Simulation summary

According to DFT (r2SCAN), HfSnN2 [P21/m] has a mass density of 7.88 g/cm³ and a crystal binding energy relative to isolated atoms of 5.74 eV/atom.
According to DFT (r2SCAN), ThBaSiO₅ [P2₁/c] has a mass density of 6.38 g/cm³, a formation energy with respect to competing phases of 111 meV atom⁻¹ and a crystal binding energy relative to isolated atoms of 6.84 eV/atom.